Calculated properties

## NbI₅/SiH₃N(CH₃)₂ thermal ALD of NbSi₂ (NbI₅ dosed first) on Si-terminated NbSi₂(10-12), doses: 10 Pa for 2 s then 100 Pa for 10 s, with 5 s purges
a mean-field microkinetic model on r²SCAN+rVV10//rev-vdW-DF2 (worse than guessing on published processes) results
remark: this model missed its lab check; saturation is unsure, as dense layers rebuild the surface; no growth of NbSi2, with solid Nb6C5 favoured; that may be false, as this functional puts deposition too far uphill; the outcome rests on a by-product's vapour pressure, which is very unsure
net Nb growth per cycle (100 °C): 0.00 atoms/nm²
net Si growth per cycle (100 °C): 0.00 atoms/nm²